Simulation summary

Q: What does PBE0-D3(BJ)//ωB97X-D3(BJ) give for the gas-phase electron-impact dissociative ionization CF3CH2OH + e⁻ → OCH2CF3⁺ (rearranged) + H + 2e⁻ (parent molecule: 2,2,2-trifluoroethanol)?
A: The thermochemical onset at 0 K is 12.26 eV.